According to ωB97M-V//PBE0-D3(BJ), the gas-phase reaction Hf(vinyl)(OMe)3 → Hf(OMe)3 + vinyl (remark: not checked against measurements) has a bond dissociation enthalpy at 298 K of 359.9 kJ/mol, a Gibbs energy of reaction at 298 K and 1 bar of 300 kJ/mol, a Gibbs energy of reaction at 500 K and 1 bar of 257 kJ/mol and a Gibbs energy of reaction at 700 K and 1 bar of 215 kJ/mol. According to r²SCAN+rVV10, the reaction Mo(MeCp)(CO)2(NO) → Mo(MeCp)(CO)(NO)* + CO (Mo(MeCp)(CO)2(NO) = dicarbonyl(methylcyclopentadienyl)(nitrosyl)molybdenum) on amorphous Si3N4 surface with 4.3 NH2 nm⁻² and 4.3 NH nm⁻² (surface cell area 1.16 nm²) (remark: one patch of a glass that a learned potential made; the slab has a lower form) has a Bader charge of the reacting N atom at the transition state of -1.87 e, a Bader charge of the reacting Mo atom at the transition state of 1.64 e and a Bader charge of the reacting C atom at the transition state of 1.03 e. According to optB88-vdW//rev-vdW-DF2, the surface reaction (CH3)2NNH2_ads → CH3N(CH2)NH2_ads + H_ads on single-crystal Rh(111) (remark: the same calculation in rev-vdW-DF2 missed its lab check) has an activation barrier from the adsorbed reactant of 0.81 eV and an energy of the transition state relative to the gas-phase reactant of -0.92 eV. At the r2SCAN level, the silicon–nitrogen complex (Si_{Hf}–N_{i}) in monoclinic HfO2 (charge -1, at a 4-fold site of O, C1 symmetry, local vibrational mode: the 3rd highest of 4, mainly a stretch of O-Si) (remark: its lab check passed, but had no case like this) shows a harmonic wavenumber of 897 cm-1 and a harmonic wavenumber (³⁰Si in place of ²⁸Si at the defect's Si) of 893 cm-1. According to ωB97M-V//ωB97X-D3(BJ), gas-phase negative ion formation via e⁻ + ZnCl(NC4H8) → Zn(NC4H8)⁻ + Cl (ligand: pyrrolidino) (remark: not checked against measurements) has a thermochemical threshold energy at 0 K of 3.19 eV. At the r²SCAN+rVV10+SOC level, a freestanding 2H-phase WSe2 monolayer with one W atom replaced by Se under 2% in-plane biaxial tension (remark: such values missed their lab check) shows a transition level above valence band (+1/0) of -0.18 eV, a transition level below conduction band (+1/0) of 1.34 eV, a transition level relative to the vacuum level (+1/0) of -5.35 eV, a transition level above valence band (0/-1) of 0.97 eV, a transition level below conduction band (0/-1) of 0.19 eV and a transition level relative to the vacuum level (0/-1) of -4.20 eV. At the r2SCAN level, an O vacancy (charge +1; the missing O was bonded to 2 In and 1 Zn; nearest metals In at 1.6 Å, Zn at 2.1 Å, In at 2.5 Å, In at 2.6 Å and Zn at 2.7 Å) in amorphous In-Zn-O with In:Zn = 5:1 (remark: not checked against measurements; a learned potential made the glass; it may ionize in a larger cell; this form is never the stable one in HSE06) shows a standard deviation of the whole ESR pattern from In, Ga and H hyperfine splittings of 185.3 mT, a standard deviation of the whole ESR pattern from In, Ga and H hyperfine splittings (without the nucleus that adds most) of 44.6 mT and a participation ratio of the spin (as a share of a cell of about 170 atoms) of 0.078. According to PBEsol on HSE06 geometries, F on C's site in C (Fd-3m) (charge -2, spin 1/2, about Cs symmetry, nucleus: C with 4 C at 1.53 to 1.55 Å, 3.7 Å from the atom with the most spin) has an isotropic ¹³C hyperfine coupling a of 14.8 MHz, an axial ¹³C hyperfine coupling b (A∥ = a + 2b) of 0.78 MHz and a net spin on the atom (in its Voronoi cell) of 0.007 electrons. At the r²SCAN ΔSCF level, an O atom (neighbours Ga at 1.87 Å (which has 4 O), Ga at 1.89 Å (4 O), In at 2.11 Å (5 O); 2.23 Å from the defect) at an O vacancy (charge 0; the missing O was bonded to 3 Ga; nearest metals Ga at 1.5 Å, Ga at 1.6 Å, Ga at 2.3 Å, In at 3.1 Å and Ga at 3.4 Å) in amorphous In-Ga oxide (In:Ga = 1:5) (remark: not checked against measurements; a learned potential made the glass) shows a core-level O 1s binding-energy shift (relative to its element's mean in the defect-free film) of 0.48 eV. At the HSE06-D3(BJ) on r²SCAN+rVV10 geometries level, an AbA-BaB-AcA-stacked MoSe2/WSe2/WSe2 heterotrilayer (bottom layer first) (site letters run upward, cations lowercase and anions uppercase, layers constrained to equal in-plane lattice constants) (remark: not checked against measurements) shows an electrostatic potential step (vacuum above minus below) of -16.4 mV and an out-of-plane 2D polarization (positive upward) of -0.145 pC/m. At the transition-state theory on r²SCAN+rVV10 level, a Ru monomer at a close-packed step on Mo(110) (remark: this method missed its lab check on barriers; the slab's magnetism may be an artefact) shows a rate per path of hopping along the step's foot (25 °C) of 86 s⁻¹, a rate per path of hopping along the step's foot (100 °C) of 11000 s⁻¹, a rate per path of hopping along the step's foot (250 °C) of 2.7e+06 s⁻¹ and a rate per path of hopping along the step's foot (400 °C) of 5.8e+07 s⁻¹. According to transition-state theory with Eckart tunneling on ωB97M-V//ωB97X-D3(BJ), the gas-phase ligand exchange WH2Cp2 + Al(CH3)3 → WH2(CH3)Cp + Al(CH3)2Cp (remark: not checked against measurements; part of the path wasn't followed, so the barrier may be higher) has a log10 of the reaction probability per collision (100 °C, high-pressure limit) of -28.9, a log10 of the reaction probability per collision (200 °C, high-pressure limit) of -23.3, a log10 of the reaction probability per collision (300 °C, high-pressure limit) of -20.4 and a log10 of the reaction probability per collision (400 °C, high-pressure limit) of -18.3.